We ran HSE06 ΔSCF on r2SCAN geometries on Si on As's site next to Te on As's site in zinc-blende GaAs [F-43m] (charge 0, atom: Te with 4 Ga at 2.66 to 2.71 Å, part of the defect) (remark: such values missed their lab check, which had only other elements; one k-point can split like atoms by about 0.3 eV) and found that its Te 3d core-level binding energy shift relative to substitutional Te on the As site in charge state +1 is -0.29 eV.
We ran PBEsol ΔSCF on r2SCAN geometries on a vacancy on the cadmium sublattice paired with hydrogen in an interstitial position in zinc blende cadmium(II) telluride [F-43m, no. 216] (charge +1, atom: Te with 1 H at 1.67 Å and 3 Cd at 2.90 to 2.92 Å, 1.7 Å from the defect) (remark: such values missed their lab check, which had only other elements) and found that its change in tellurium 3d binding energy from its perfect-crystal value is 0.98 eV.